Pt3SiC32S16F48 in P-1, triclinic
functional: r²SCAN+D4
formation energy per atom: -1.1 eV/atom

Co7Ge8TaTe8 in P1, triclinic
functional: r2SCAN meta-GGA
formation energy per atom: -0.1 eV/atom

Ca4B6O13 in I-43m, cubic
functional: HSE06 hybrid DFT
formation energy per atom: -2.8 eV/atom

Cu3BaSb2 in C2/m, monoclinic
functional: r2SCAN meta-GGA
formation energy per atom: -0.4 eV/atom

W7RuS16 in Cm, monoclinic, spin-paired calculation
functional: HSE06+D3
formation energy per atom: -0.8 eV/atom

Fe8N in Fm-3m, cubic
functional: r2SCAN meta-GGA
formation energy per atom: 0.1 eV/atom
measured: Fe8N (phase not stated): formation enthalpy = -11.286 kJ/mol (298 K)

GaCs3Se3 in P2_1/c, monoclinic
functional: r2SCAN meta-GGA
formation energy per atom: -1.3 eV/atom

Ti2Ge in I4/mcm
functional: r²SCAN+rVV10
formation energy per atom: -0.6 eV/atom

Co2AlGe2 in P3m1
functional: r2SCAN meta-GGA
formation energy per atom: -0.2 eV/atom

alpha-CdP2
functional: r2SCAN meta-GGA
formation energy per atom: -0.2 eV/atom

NbAs in I41md
functional: r²SCAN+rVV10
formation energy per atom: -0.8 eV/atom

Ni3Te4 in C2/m, monoclinic
functional: r²SCAN+rVV10
formation energy per atom: -0.2 eV/atom

InMg2CuSe4 in I-42m, tetragonal
functional: HSE06 hybrid DFT
formation energy per atom: -1.0 eV/atom

SiNF in Pmn21
functional: r²SCAN+rVV10
formation energy per atom: -2.2 eV/atom

PbMg7Hg4Zn4S16 in I-4
functional: r²SCANh
formation energy per atom: -1.1 eV/atom

Ti6Sr2O13 in C2/m, monoclinic
functional: r2SCAN meta-GGA
formation energy per atom: -3.3 eV/atom

PtTi2ScN in Cmcm, orthorhombic
functional: r2SCAN meta-GGA
formation energy per atom: -1.3 eV/atom

ZrHf14MnO32 in P1, triclinic
functional: r2SCAN meta-GGA
formation energy per atom: -3.7 eV/atom

Pt3Ac in Pm-3m, cubic
functional: r2SCAN meta-GGA
formation energy per atom: -0.7 eV/atom

Gd2SiI2 in R-3m, rhombohedral
functional: r2SCAN meta-GGA
formation energy per atom: -1.3 eV/atom

Ruddlesden-Popper Fe2Sr3O6
functional: HSE06 hybrid DFT
formation energy per atom: -2.4 eV/atom
measured: formation enthalpy = -684.6 kcal/mol (298 K)

V8TmGd7F48 in Fm-3m, cubic
functional: r²SCAN+U
formation energy per atom: -3.8 eV/atom

BiPd5Se in P4/mmm, tetragonal
functional: r2SCAN meta-GGA
formation energy per atom: -0.2 eV/atom

Na3Ti2Si2O12P in Cc, monoclinic
functional: r²SCAN+rVV10
formation energy per atom: -2.9 eV/atom

Ga2Al4O9 in C2/m
functional: DFT (PBEsol)
formation energy per atom: -2.7 eV/atom

CuLiTe in P4/nmm, tetragonal
functional: r²SCAN+rVV10
formation energy per atom: -0.6 eV/atom

Pd3B in Pnma
functional: r2SCAN meta-GGA
formation energy per atom: -0.3 eV/atom

ZnHf3N2 in P63/mmc
functional: r2SCAN meta-GGA
formation energy per atom: -1.3 eV/atom

δ′-NbN in P6_3/mmc, hexagonal
functional: DFT (PBEsol)
formation energy per atom: -1.3 eV/atom
measured: NbN (ε, hexagonal, P63/mmc): formation enthalpy = -234 kJ/mol

SnSc4Te4 in C2/m, monoclinic
functional: r²SCAN+rVV10
formation energy per atom: -1.3 eV/atom

Pd2Ti in I4/mmm, tetragonal
functional: DFT (PBEsol)
formation energy per atom: -0.6 eV/atom

VNb2C3 in C2/m, monoclinic
functional: r2SCAN meta-GGA
formation energy per atom: -0.6 eV/atom